bare (0001) β-Si$_{3}$N$_{4}$, surface Si atom (bonded to 3 N, and to O of the adsorbate; 0.3 Å below the adsorbate-free surface's top heavy atom; Si-N 1.61 to 1.78 Å, Si-adsorbate O 1.83 Å) beside intact adsorbed hexafluoroacetylacetone (enol), surface coverage 0.67 nm⁻² by r²SCAN on r²SCAN+rVV10 geometries (remark: the surface is metastable, as it has a lower form; at best metastable, as a reacted form is lower) -> Si Bader charge (ground state) 3.06 e, final-state partial charge on Si from Bader analysis, including the charge of the core hole 2.98 e
clean C54-TiSi$_{2}$(001), surface Si atom (bonded to Si and 4 Ti, and to Hf of the adsorbate; level with the adsorbate-free surface's top heavy atom; one of 2 alike) beside reacted HfCp(NMe2)3 (split into C6H18HfN3 (on Si and Ti) and C5H5 (on Ti)), surface coverage 0.64 nm⁻² by r²SCAN on r²SCAN+rVV10 geometries (remark: the thin slab distorts; the surface is metastable, as it has a lower form; other products may be lower) -> Si Bader charge (ground state) -0.87 e, final-state partial charge on Si from Bader analysis, including the charge of the core hole -1.25 e